BaPtAl₂ (space group No. 63), neutral Ba vacancy, cell size N_atoms = 32 / r²SCAN / average DOS within approximately ±0.4 eV of the Fermi level 0.470 states/eV per atom
La₄RuZn₂ (space group No. 12) / r2SCAN+rVV10 / average DOS within approximately ±0.2 eV of the Fermi level 0.829 states/eV per atom
Ba₂CaCr₂O₆ (space group No. 139), neutral Ba vacancy, 44-atom simulation cell, with respect to the elemental phases / r²SCAN / defect formation enthalpy ΔH_f 5.55 eV
Sc₂ZrAlC (space group No. 123), neutral Zr vacancy, 30-atom simulation cell, with respect to the elemental phases / MACE-MPA-0 (machine-learned potential) / defect formation enthalpy ΔH_f 3.09 eV
Nb2Ir2GaSb (space group I-42d) / MS0 (remark: doubtful: it includes the strain energy of another functional's geometry) / enthalpy of formation -0.66 eV atom⁻¹
MgLa₂Y (space group No. 12), neutral Y vacancy, cell size N_atoms = 32 / r2SCAN+SOC / average DOS within approximately ±0.4 eV of the Fermi level 1.240 states/eV per atom
InSnTe, Sb substituting for Sn in a sheet, 1 in 8 / SG4 / E_vac − E_F 3.94 eV
GaAl₄N₅ (space group No. 71) / GGA-PBEsol / calculated lowest direct bandgap 3.349 eV
Zr₂ZnSi (space group No. 5), Nb-on-Zr substitution (next to 3 Si and 4 Zn), 1 out of 14 / r²SCAN / substitutional energy 0.69 eV
gamma-TiAl (space group P4/mmm), Zr substituting for Ti, 1 in 16 / r²SCAN / unit-cell edge length a 2.828 Å / unit-cell parameter c 4.067 Å / average distance from the dopant site to its 12 nearest neighbors 2.888 Å / lattice volume change on a per-atom basis 1.284 %
Mn2Fe4Ni (space group Imm2) / r²SCAN / D_calc 7.420 g/cc / average nearest-neighbour interatomic distance 2.569 Å / mean Ni–neighbor distance (12 nearest neighbors) 2.602 Å
BaCa6 (space group R-3), (10-10) surface, 4.7 Å film / GGA-PBEsol / average DOS within approximately ±0.2 eV of the Fermi level 1.930 states/eV per atom
(010) SrTaF₇ surface (space group No. 11), film thickness 14.4 Å / HSE12s (remark: doubtful: it includes the strain energy of another functional's geometry) / surface energy per unit area 0.24 J/m^2
VNbO₄ (space group No. 88) / r²SCAN / unit-cell edge length a 4.862 Å / unit-cell parameter c 10.25 Å / D_calc 5.698 g/cc / average nearest-neighbour interatomic distance 1.945 Å / minimum interatomic distance 1.943 Å
Ta3Sn (space group Pm-3n), Ag substituting for Ta, 1 in 24 / r²SCAN / average DOS within approximately ±0.4 eV of the Fermi level 0.753 states/eV per atom
PbCdSnS3 (space group P3m1) / HSE06 / calculated width of the largest electronic gap close to E_F 0.934 eV / calculated energy gap between occupied and unoccupied states 0.934 eV